DFT results

formula & system & method & remark & result \\
\hline
clean surface of InGaZnO$_{4}$ in the amorphous phase & surface Zn atom (bonded to 4 O; 1.4 Å below the adsorbate-free surface's top heavy atom) beside reacted SiH2I2 (split into H2ISi (on O) and I (on Zn)), adsorbate coverage of 0.86 per nm² & r2SCAN+rVV10 & one small patch, and a learned potential made the glass; other products may be lower & smallest bond length d(Zn–O) 1.87 Å; longest Zn-O bond distance 2.24 Å \\
ScF$_{3}$(100) at its fivefold site & top Sc atom (originally bonded to 5 F) carrying 1 acac (the surface has 1 F fewer), surface area of 1.62 nm² per cell & r2SCAN+rVV10 & - & Bader charge of the Sc atom 2.27 e; net Bader charge of all ligands -0.61 e; Δz(Sc), outward positive 0.08 Å; shortest bond length between the Sc atom and the surface 2.02 Å; CN of Sc to the surface (remaining bonds, excluding ligands) 5 \\
reaction Ru(EtCp)(dmpd)* → Ru(dmpd)* + (EtCp)* on Ru(0001) precovered with 5.0 O per nm² & 1.59 nm² cell, dmpd: 2,4-dimethylpentadienyl & r2SCAN+rVV10//rev-vdW-DF2 & the same calculation in rev-vdW-DF2 missed its lab check on clean surfaces' barriers; the saddle is mainly another motion than the bond's breaking; the clean surface's value is doubtful & transition-state destabilization relative to the clean surface, both energies referenced to the gas (positive = less stable) 0.94 eV \\
loss of one H atom from adsorbed CH$_{3}$CH$_{2}$C to the surface, forming CH$_{3}$CHC* and H*, on Si-terminated Mo$_{3}$Si(110) & - & RPBE//rev-vdW-DF2 & not checked against measurements & reaction energy relative to isolated adsorbed species, without coadsorbate interactions 0.40 eV \\
a free-standing (101) film of 5 cation layers cut from tetragonal (P42/nmc) Hf0.5Zr0.5O2 & indexed on a 3.6 × 3.6 × 5.2 Å cell, Hf and Zr in alternate planes, with 1 HCl taken up on each face per 45 Å² cell & one-shot HSE06 on r2SCAN+rVV10 orbitals and geometries & this method missed its lab check; sensitive to the arrangement of H; the k-mesh can miss a band edge & depth of the bulk valence band maximum below the average of the two surface vacuum levels 8.84 eV \\
CH$_{3}$CH$_{2}$CH$_{2}$* -> CH$_{3}$CH$_{2}$CH* + H* on δ-Ni$_{2}$Si(100) with Ni termination, in the b < a < c setting & - & harmonic transition-state theory on rev-vdW-DF2 & this method missed its lab check on barriers & log₁₀ of the forward rate constant k$_{f}$ (s⁻¹) at 200 °C 7.6; log₁₀ of the forward rate constant k$_{f}$ (s⁻¹) at 300 °C 8.6; log₁₀ of the forward rate constant k$_{f}$ (s⁻¹) at 400 °C 9.3; base-10 logarithm of the per-site reverse rate constant in s⁻¹ at 300 °C and unit coverages 10.3 \\
isolated neutral P–S diatomic system & lowest electronic state found, relative to the separated-atom limit & scalar-relativistic r2SCAN & not checked against measurements & E$_{int}$ at R = 0.9 Å 100.6 eV; E$_{int}$ at R = 1 Å 66.70 eV; E$_{int}$ at R = 1.1 Å 42.06 eV; E$_{int}$ at R = 1.2 Å 24.64 eV; E$_{int}$ at R = 1.3 Å 12.92 eV; E$_{int}$ at R = 1.4 Å 5.354 eV \\
SiH2(NEt2)2 adsorbed on hydroxylated monoclinic HfO2(-111), with 2.3 terminal OH and 2.3 bridging OH per nm² & adsorbed without dissociation, 0.57/nm² & RPBE-D3//r2SCAN+rVV10 & not checked against measurements & E$_{ad}$ (negative values indicate attraction to the surface) -0.94 eV \\
pristine (111) facet of Ag & ordered monolayer of the thiol C4H10S (R-SH → RS* + ½ H2, R = butyl), molecular coverage 5.56 nm⁻², 2 per periodic cell & rev-vdW-DF2 & not checked against measurements & φ (uncoated substrate) 4.77 eV \\
hexagonal GaN & Co hopping between interstitial positions, path: the lowest for long-range travel within one plane, charge +2 & r2SCAN & not checked against measurements & migration barrier 1.19 eV; migration volume ΔV$_{m}$ = ∂E$_{m}$/∂P 3.9 Å³ \\
interstitial O in amorphous In-Ga oxide (In:Ga = 2:1) & at a site where it rests at charge 0 as a peroxide ion, with O bonded to In at 2.18 Å, In at 2.23 Å, In at 2.26 Å, and O bonded to In at 2.17 Å, In at 2.43 Å, In at 2.56 Å & HISS & a learned potential made the glass; not checked against measurements, and a related check on crystals missed; a single hole may be bound too weakly; one site in one model & charge-state transition level (0/-1) under the CBM 0.74 eV; charge-state transition level (-1/-2) under the CBM 1.86 eV; charge-state transition level (0/-1) referenced to the VBM 2.78 eV; charge-state transition level (-1/-2) referenced to the VBM 1.66 eV \\
splitting of a free AsClBr molecule into neutral AsBr and Cl fragments & - & PBE0-D3(BJ)//ωB97X-D3(BJ) & not checked against measurements & D_0 3.18 eV \\
C6* chain cleavage to CCCC* and C2* over Al/Sc-terminated Al$_{3}$Sc(111) & chain-C6: a chain of bare carbon atoms & harmonic transition-state theory on r2SCAN+rVV10//rev-vdW-DF2 & the same calculation in rev-vdW-DF2 missed its lab check on barriers; the surface itself rearranges & base-10 logarithm of the per-site reverse rate constant in s⁻¹ at 300 °C and unit coverages 2.6 \\
loss of one Cl atom from adsorbed SiBr$_{2}$Cl$_{2}$ to the surface, forming SiBr$_{2}$Cl* and Cl*, on Si-terminated NbSi$_{2}$(10$\bar{1}$2) & - & r2SCAN+rVV10//rev-vdW-DF2 & the same calculation in rev-vdW-DF2 missed its lab check; a lower path, on which other bonds change too, may exist & activation energy from the adsorbed reactant 0.46 eV; transition-state energy relative to the gas-phase reactant -0.01 eV \\
amorphous SiO$_{2}$ film surface with an areal OH density of 4.1/nm² & reaction O-H* + Ru(dmpd)2 → O-Ru(dmpd)* + Hdmpd (Ru(dmpd)2 = bis(2,4-dimethylpentadienyl)ruthenium) at a full inhibitor layer of (dimethylamino)trimethylsilane (bound by SiMe3(NMe2) + H* → SiC3H9* + C2H7N; 2.8 per nm²), surface cell area 1.45 nm², p = 10 Pa & transition-state theory on r2SCAN+rVV10 & not checked against measurements; from a constrained structure, not a true saddle; one patch of a glass that a learned potential made; the final products' energy is unknown; the slab has a lower form; with estimated vibrations & lg(r$_{net}$ / s⁻¹) per site, competing pathways excluded, T = 150 °C -33.6; lg(r$_{net}$ / s⁻¹) per site, competing pathways excluded, T = 250 °C -27.5; lg(r$_{net}$ / s⁻¹) per site, competing pathways excluded, T = 350 °C -23.3 \\
gas-phase dissociation dmp → CH2NMe2 + C2H4 & parent molecule: 3-dimethylaminopropyl radical & ωB97M-V//ωB97X-D3(BJ) & not checked against measurements & D_0 0.59 eV \\
[SeO$_{2}$(OH)]- (solvent: water) & trigonal-pyramidal geometry, singlet state & B3LYP-D4/C-PCM with no outer waters & - & d(Se–O$_{oxo}$) 1.672 Å; Se–OH bond length 1.883 Å \\
perovskite LaAlO3 & (111) film at 0% biaxial strain, space group C2/c, pseudocubic axes a ≤ b ≤ c & PBEsol & not checked against measurements & length of lattice vector a 3.771 Å; unit cell parameter b 3.785 Å; unit cell parameter c 3.786 Å; V per formula unit 54.04 Å³; ⟨B–X–B⟩ angle (B = octahedral cation, X = bridging anion) 168.2 deg; largest departure of a unit-cell angle from 90° 0.2 deg \\
gas-phase dissociative ionization e⁻ + Mo(cod)(CO)3 → Mo(cod)(CO)2⁺ + CO + 2 e⁻ & cod: 1,5-cyclooctadiene & ωB97M-V//ωB97X-D3(BJ) & not checked against measurements; far from the other functionals & thermodynamic energy threshold E$_{thr}$ at 0 K 8.01 eV \\
SiOCN (amorphous, 11 at% H, model formula Si$_{40}$O$_{40}$N$_{18}$C$_{10}$H$_{14}$) & reaction Si-O + HF → Si-F + H-O of one molecule with one Si-O bond, at a representative 1.63 Å Si–O bond, attacked Si coordinated by 2 O, 1 N and 1 C, leaving O by 2 Si, Si–O–Si angle 126° & transition-state theory on r2SCAN+rVV10 & not checked against measurements; the glass is a bond-switching model; the attacked bond doesn't fully break; no tunnelling or back reaction & log10 of the pre-exponential factor in s⁻¹ at 25 °C, including the zero-point contribution 13.3; lg k at 400 °C (rate constant k in s⁻¹, reactant molecule already beside the bond) -1.7; log10 of the reaction rate per bond in s⁻¹ at 400 °C, in equilibrium with the gas at 1 bar -3.0; log10 of the pre-exponential factor in s⁻¹ at 400 °C, including the zero-point contribution 12.6; lg k at 900 °C (rate constant k in s⁻¹, reactant molecule already beside the bond) 4.2; log10 of the reaction rate per bond in s⁻¹ at 900 °C, in equilibrium with the gas at 1 bar 0.6 \\
indium- and tantalum-doped TiO$_{2}$ anatase (2 In and 2 Ta in place of titanium in 8 formula units) & lowest-energy arrangement identified, zero stress, space group P$\bar{1}$, ideal anatase setting with a ≤ b, monodomain, clamped (constant-strain) response at 0 K & LDA & the same calculation in r2SCAN+rVV10 missed its lab check & lowest principal static k-value 15.2; principal static dielectric constant ε$_{2}$ (ε$_{1}$ ≤ ε$_{2}$ ≤ ε$_{3}$) 43.2; static dielectric constant κ along the highest-permittivity principal axis 59.8 \\
thermal ALD of IrSi on Si-terminated IrSi(011) (axes b < a < c) from Ir(C2H4)2Cp, then SiCl4, then H2 & doses: 10 Pa for 2 s then 100 Pa for 10 s then 100 Pa for 10 s, with 5 s purges & a mean-field microkinetic model on r2SCAN+rVV10//rev-vdW-DF2 (worse than guessing on published processes) & this model missed its lab check; growth from the precursor alone may be false; the model has no sink for the precursor's carbon, so any that stays limits growth; self-limited growth & net Ir growth per cycle at 400 °C 0.86 atoms/nm²; net Si growth per cycle at 400 °C 0.73 atoms/nm² \\
hydroxylated (0001) surface of α-Al$_{2}$O$_{3}$ with a bridging OH density of 15.3 nm⁻² & surface O atom (bonded to 2 Al, and to Ga of the adsorbate; accepting an H bond from O; level with the adsorbate-free surface's top heavy atom) beside the adsorbed product of the step O-H* + GaMe3 → O-GaMe2* + CH4, adsorbate coverage of 0.73 per nm² & HSE06 ΔSCF on r2SCAN+rVV10 geometries & its lab check passed, but had no case like this; the product may have lower forms & O 1s BE (vs. E$_{vac}$ of the adsorbate-free surface, one-point calibration to experiment) 533.87 eV; O 1s binding energy shift relative to the substrate peak -0.29 eV \\
β-Si$_{3}$N$_{4}$ & Si-site C neighboring Si-site P (C$_{\mathrm{Si}}$–P$_{\mathrm{Si}}$), charge -3, atom: C with 2 N at 1.50 to 1.53 Å, 1 P at 1.79 Å and 1 Si at 1.90 Å, part of the defect & HSE06 ΔSCF on r2SCAN geometries & such values missed their lab check & C 1s core-level binding energy shift relative to substitutional C on the Si site in charge state 0 -6.32 eV \\
C$_{2}$H$_{4}$ adsorbed on the (111) facet of CoSi$_{2}$ with Si as the terminating layer & - & optB88-vdW//rev-vdW-DF2 & the same calculation in rev-vdW-DF2 missed its lab check & adsorption energy, with more negative values meaning stronger binding -0.63 eV; E$_{f}$ (vs. CH$_{4}$(g), H$_{2}$(g)) 1.69 eV \\
the gas-phase dissociative electron attachment e⁻ + Zr(CH2Ph)Cl3 → Zr(CH2Ph)Cl2 + Cl⁻ & - & r2SCAN-D4//ωB97X-D3(BJ) & not checked against measurements & thermodynamic energy threshold E$_{thr}$ at 0 K 1.18 eV \\
V_O near the a-ZrO$_{2}$/a-Al$_{2}$O$_{3}$ interface & mixed Al/Zr coordination (1 Al, 2 Zr), 0.1 Å inside a-Al$_{2}$O$_{3}$ from interface 1 & TASK & one site in one model; a nearby site is lower; a lower state of another sort isn't counted; the same calculation in HSE06 missed its lab check & U_eff (q = -1) 0.53 eV \\
Si0.5Ge0.5(100)-(2×1), with one H on each dimer atom & Br atom (bonded to Hf; one of 4 alike) of intact adsorbed HfBr4, coverage 0.82 per nm² & r2SCAN ΔSCF on r2SCAN+rVV10 geometries & not checked against measurements; one random arrangement of the alloy & Br 3d5/2 CLS vs. Hf-bonded Br in gas-phase HfBr$_{4}$ -1.79 eV; initial-state part of BE(Br 3d5/2) − BE(3d5/2 of Hf-bonded Br in HfBr$_{4}$ gas) -0.50 eV; final-state relaxation contribution to the Br 3d5/2 chemical shift from bromine bonded to hafnium in the free HfBr$_{4}$ molecule -1.29 eV \\
gas-phase reaction Al(CH3CH(CH2)CH3)2(CH3O) → Al(CH3CH(CH2)CH3)2 + CH3O & - & a collision-limit estimate on ωB97M-V//PBE0-D3(BJ) with Lindemann falloff & not checked against measurements & log10 of the upper limit to the rate constant in s⁻¹ at 300 °C in 100 Pa of N$_{2}$ -25.9 \\
gas-phase DEA process e⁻ + Sr(OH) → Sr + OH⁻ & - & ωB97M-V//ωB97X-D3(BJ) & not checked against measurements & thermodynamic energy threshold E$_{thr}$ at 0 K 2.23 eV \\
wet chemical oxidation of the Si-Sn bond in SiGeSn (cluster model SiF$_{3}$-SnH$_{3}$) by aqueous H$_{2}$O$_{2}$ & multistep oxidation in 1 M etchant with 3 extra explicit solvent waters & ωB97M-V/SMD//B3LYP-D4 & this method missed its lab check & gas-phase electronic energy term in the Gibbs free energy barrier ΔG‡ at 25 °C 7.4 kJ/mol; solvation contribution to the Gibbs free energy of activation (implicit solvent, 25 °C) 4.2 kJ/mol; ZPE correction to the activation free energy at 25 °C 4.0 kJ/mol; thermal enthalpy correction to ΔG‡ (excluding ZPE) at 25 °C -2.6 kJ/mol; entropy correction (-TΔS) to the Gibbs activation energy at 25 °C 59.0 kJ/mol \\
2H-WS$_{2}$ & S-site As (As$_{\mathrm{S}}$), atoms exchanged with reservoirs of the pure elements & rev-vdW-DF2 with HSE06 band edges & not checked against measurements & E$_{form}$ (E$_{F}$ at midgap) 1.40 eV; equilibrium charge state for a mid-gap Fermi level -1 e \\